compound; space group; system; theory; remark; result; measured
Ga2Cu; P4/mmm; -; r2SCAN meta-GGA; -; lowest optical phonon at the zone centre (negative if imaginary) 43.35 cm⁻¹; -
WCoNi2; F-43m; -; EAM (force field); -; "shear modulus (Hill average) 35.70 GPa; Young's modulus (Hill average) 100.8 GPa; elastic constant C11 192.1 GPa; elastic constant C12 187.0 GPa; elastic constant C44 107.2 GPa; Poisson's ratio (Hill average) 0.411"; -
Ca3Cu2O4Cl2; I4/mmm; +2.4% uniaxial strain along [001]; r²SCAN+D3(BJ)-ATM; -; density of states within about 0.4 eV of the Fermi level 0.136 states/eV per atom; -
ordered Hg0.5Zn0.5S0.375Te0.625; P3m1; +2.4% uniaxial strain parallel to [1-100]; Stillinger-Weber (force field); -; "energy relative to the unstrained cell 2.355 meV/atom; uniaxial stress, positive in tension 1.147 GPa"; -
Ga8N5P3; P3m1; -; PET-OMat-S (machine-learned potential); -; bulk modulus 110 GPa; -
ScGa2AlO6; Cm; -; DFT (PBE); doubtful; hole mass (harmonic mean over directions) 3.594 m_e; -
RhCoAl2; P4/mmm; -; LDA (VWN); -; net magnetic moment 0.00 μB per atom; -
InGa2Sb2As; P3m1; -; DFT (PBEsol); -; "density 5.539 g/cm³; mean distance to the nearest neighbour 2.619 Å; lattice constant a 4.317 Å; lattice constant c 10.64 Å; mean distance from the Sb site to its 4 nearest neighbours 2.681 Å"; -
TaWC2; P4/mmm; under biaxial strain of +3.6% in the (100) plane; r2SCAN meta-GGA; -; volume 11.3 Å³ per atom; -
CuIn; P4/mmm; input structure: Cmmm, No. 65; r2SCAN meta-GGA; -; formation energy 0.13 eV per atom; -
NiAs-type magnesium sulphide; -; -; AM05; -; formation energy -1.36 eV per atom; MgS (rock-salt, Fm-3m): formation enthalpy = -351 kJ/mol (298 K)
Cd2Sn2C3; R3m; -; DFT (PBE); -; density of states within about 0.2 eV of the Fermi level 0.205 states/eV per atom; -